Computed values

A zinc substitutional on mercury (next to 2 Se and 2 Te) in Hg3SeTe2 [Imm2] (on 1 of 15 sublattice sites) was studied in r²SCANh (remark: doubtful), where its calculated E_LUMO − E_HOMO equals 0.182 eV.

A sheet of Bi2STeI2 [Pm] (1 layer) was studied in LDA, where its hole effective mass m_h* harmonically averaged over directions equals 0.657 m_e.

A sodium substitutional on lithium in LiCd2GaSe4 [I-4] (on 1 of 4 sublattice sites) was studied in PBEsol, where its ΔE_sub equals 0.61 eV.

Within r²SCAN, a (001)-oriented surface of NaCl-type ScAs (t_film = 8.1 Å) is found to have an E_vac − E_F of 4.08 eV.

Within HISS+SOC, a (11-20)-oriented surface of CsBr3 [R-3m] (t_film = 12.8 Å) is found to have a calculated smallest direct gap of 3.621 eV.

ZrPd6Si4 [P-6m2] was studied in PBEsol, where its density of states within about 0.4 eV of the Fermi energy equals 0.402 states/eV per atom.

Within HSE06, the (10-10) surface of Cs2ThI6 [P-3m1] (14.5 Å film) is found to have a calculated band-gap energy of 4.16 eV.

An aluminum substitutional on antimony (site 2 of 2) in hexagonal GeSb4Te7 (on 1 of 16 sublattice sites) was studied in PBE0, where its calculated widest gap in the density of states around E_F equals 1.144 eV and its calculated E_LUMO − E_HOMO equals 1.144 eV. In experiments on GeSb4Te7 (amorphous), the optical gap is 0.5 eV (film, optical transmission).

Within LDA, a lead substitutional on copper in stannite-type Cu2CdSnSe4 (on 1 of 8 sublattice sites) (remark: doubtful: it includes the strain energy of another functional's geometry) is found to have a ΔE_sub of 1.18 eV.

Within PBEsol, neutral antisite aluminum on the indium sublattice in ordered In0.25Al0.75N [P21] (relative to the pure elements, supercell of 32 atoms) is found to have an energy of formation of -2.85 eV.

A silver substitutional on platinum in La8RuIrPt2 [P2/m] (on 1 of 8 sublattice sites) was studied in rev-vdW-DF2 (remark: doubtful: it includes the strain energy of another functional's geometry), where its ΔE_sub equals 2.19 eV.

Within HSE06, Mn substituting for Pt in Pt2In3 [P-3m1] (1 in 12) is found to have a density of states within about 0.4 eV of the Fermi energy of 0.223 states/eV per atom, a near-E_F spin polarization of -3.21 %, a total magnetic moment per cell of 4.08 μB and a maximum site-projected spin moment of 4.324 μB.

Within HSE06, a (100)-oriented surface of Tl4InBr5 [I4/m] (t_film = 15.5 Å) is found to have a ⟨d_NN⟩ of 3.205 Å, a separation of the film's two opposite outermost atomic planes of 14.55 Å and a minimum distance between any two atoms of 3.086 Å.

K substituting for Ba in BaSe2S [P-421m] (1 in 8) was studied in r²SCAN, where its lattice constant a equals 7.210 Å, its lattice parameter c equals 4.344 Å, its average nearest-neighbor distance at the 12-coordinate dopant site equals 3.537 Å and its volume change per atom equals 0.269 %.

A lead substitutional on tungsten in W2B [I4/mcm] (6.25% Pb substitution) was studied in OFR2, where its density of states within about 0.4 eV of the Fermi energy equals 0.503 states/eV per atom.

Within GAM, Mn2Hf2ZrS8 [C2] is found to have a calculated band-gap energy of 0.84 eV.

Within r²SCAN, a sheet of ordered ZrSe1.5Te0.5 [C2/m] (1L) is found to have a VBM depth below vacuum of 5.32 eV.

Within HSE06, RuCu8Al3 [P3m1] is found to have a density of states within about 0.4 eV of the Fermi energy of 0.270 states/eV per atom.

Within MS1, a (001)-oriented surface of TaNb6Mo2 [C2/m] (t_film = 9.2 Å) is found to have a calculated band-gap energy of 0.00 eV.

Within r²SCAN, a tantalum substitutional on niobium in Sr3Nb4O12 [Im-3] (on 1 of 8 sublattice sites) is found to have a density of states within about 0.4 eV of the Fermi energy of 0.180 states/eV per atom.

Within r²SCAN, a (110)-oriented surface of Y2CuGa [P4/mmm] (t_film = 4.9 Å) is found to have an E_vac − E_F of 3.29 eV.

Within MACE-MPA-0 (machine-learned potential), a nickel substitutional on palladium (next to 12 Pd) in TiPd7 [C2/m] (on 1 of 28 sublattice sites) is found to have a ΔE_sub of 0.32 eV.

Within r²SCAN, Au3Sb2 [P-3m1] is found to have a density of states within about 0.2 eV of the Fermi energy of 0.397 states/eV per atom.

The (101) surface of Ti3MoCo2 [P4/mmm] (5.7 Å film) was studied in HSE06 (remark: doubtful: it includes the strain energy of another functional's geometry), where its E_surf equals 2.76 J/m².

CrAl [Pnma] was studied in mBEEF (remark: doubtful), where its calculated E_LUMO − E_HOMO equals 0.000 eV.

In3AlGa3P2As5 [Cm] was studied in r²SCAN+D3(BJ)-ATM, where its ΔE_f equals -0.43 eV per atom.

YScInN3 [P2/m] was studied in DD-RSH-CAM+SOC, where its calculated widest gap in the density of states around E_F equals 2.355 eV and its calculated E_LUMO − E_HOMO equals 2.355 eV.

Within r²SCAN+D3(BJ), a sheet of SnHgSe2 [R3m] (thickness of 2 layers) is found to have a ⟨d_NN⟩ of 2.674 Å, a vertical height h between the lowest and highest atoms of 13.10 Å and a mean interlayer spacing ⟨d⟩ of 8.038 Å.

A copper substitutional on germanium (next to 1 S and 5 Te) in Ge6SSeTe4 [Pm] (on 1 of 24 sublattice sites) was studied in PBEsol, where its lattice constant a equals 7.311 Å, its unit cell dimension b equals 4.040 Å, its lattice parameter c equals 9.914 Å, its average nearest-neighbor distance at the 6-coordinate dopant site equals 2.856 Å and its volume change per atom equals -1.549 %.

Pd substituting for Ta in LaTaO4 [Cmc21] (12.5% Pd) was studied in HSE06, where its lattice constant a equals 3.898 Å, its unit cell dimension b equals 14.97 Å, its lattice parameter c equals 5.585 Å, its average nearest-neighbor distance at the 6-coordinate dopant site equals 1.974 Å and its volume change per atom equals -0.828 %.

Within PET-OMat-S (machine-learned potential), a tin substitutional on copper in wurtz-stannite Cu2CdSiS4 (on 1 of 8 sublattice sites) is found to have a ΔE_sub of 1.65 eV.

Within r²SCAN, a neutral Ge vacancy (site 2 of 2) in MgRh4Ge6 [I-42m] (33-atom cell, from the pure elements) is found to have an energy of formation of 2.06 eV.